DFT results

Ni2Al3 [P-3m1], dissolved Mg, rich limits set by the pure elements or spontaneous vacancies, ignoring other compounds; optB86b-vdW on r²SCAN geometries (remark: the same calculation in r2SCAN missed its lab check; this route is in doubt); Q (V_Ni mechanism, equilibrium, Ni-rich, from the most stable site) 6.37 eV; equilibrium activation energy for diffusion by the Al vacancy mechanism, relative to its most stable site (Ni-rich limit) 2.51 eV; equilibrium activation energy for diffusion by the Ni vacancy mechanism, relative to its most stable site (Al-rich limit) 2.25 eV; Q (V_Al mechanism, equilibrium, Al-rich, from the most stable site) 3.54 eV
dinickel silicide [Pnma], Pt dissolved, chemical-potential range limited by precipitation of the pure elements or by vacancies forming spontaneously, without other compounds as competing phases; PBEsol on r²SCAN geometries (remark: the same calculation in r2SCAN missed its lab check); Q (V_Ni mechanism, equilibrium, Ni-rich, from the most stable site) 2.45 eV; equilibrium activation energy for diffusion by the Ni vacancy mechanism, relative to its most stable site (Si-rich limit) 1.51 eV